DFT results

compound & space group & system & method & remark & static k value & lab value \\
\hline
rhombohedral Na5AuAs2 & R-3m & - & PBEsol & doubtful & 20.1 & - \\
C12H30I4N2 & C2/m & - & PBEsol & - & 7.6 & - \\
trigonal UBi2O6 & P-3m1 & +0.5% equibiaxial strain in (0001) & PBEsol & - & 41.9 & - \\
rhombohedral LuSF & R-3m & - & r2SCAN & - & 13.5 & - \\
NaAlW2O8 & P-3m1 & - & PBEsol & - & 7.7 & - \\
trigonal RbLiGeF6 & P312 & - & PBEsol & - & 5.0 & - \\
rhombohedral KBa2O6Cl & R-3m & - & PBEsol & - & 14.2 & - \\
trigonal Sr5PbSe6 & P-31m & - & PBEsol & - & 18.0 & - \\
CdSnO3 & R32 & on the lattice of ZnSnO3 & PBEsol & doubtful & 10.3 & - \\
Hf2N2Se & Immm & - & PBEsol & - & 26.2 & - \\
monoclinic SnSi2O6 & C2 & - & PBEsol & - & 5.8 & - \\
rhombohedral Cs4CdAs2 & R-3m & - & PBEsol & doubtful & 9.3 & - \\
HgZn3S4 & P3m1 & -2% biaxial strain in the (0001) plane & PBEsol & doubtful & 11.1 & - \\
La2SiO5 & C2/c & +1.5% biaxial strain in the (001) plane & r2SCAN & - & 13.2 & - \\
Li6MoO6 & R-3 & - & r2SCAN & - & 18.1 & - \\
tetragonal BaNaSeF & P4/nmm & - & PBEsol & - & 11.4 & - \\
orthorhombic LiAg2Cl3 & Cmmm & - & PBEsol & doubtful: it relaxed to a cell whose proportions differ from the given one's by over 8% & 40.7 & - \\
rhombohedral Na3NO3Se & R3c & - & PBEsol & - & 6.3 & - \\
trigonal BaGe4O9 (barium tetragermanate) & P321 & +1.6% equibiaxial strain in (11-20), other strain components zero & r2SCAN & - & 10.8 & - \\
AlNbO4 & P21212 & -0.5% biaxial strain in the (100) plane & PBEsol & - & 46.5 & unstrained AlNbO4 (C2/m): static permittivity = 12 (ceramic, at microwave frequency) \\
2H-SiC & P63mc & started as wurtzite & PBEsol & - & 10.7 & SiC (phase not stated): static permittivity = 10.03 \\
MgPbZn2Se2S2 & Cm & - & r2SCAN & - & 15.9 & - \\
trigonal MgCd2S3 & P3m1 & - & PBEsol & - & 8.5 & - \\
tetragonal Zr4N2O5 & I4cm & +1% equibiaxial strain in (110) & PBEsol & - & 28.4 & - \\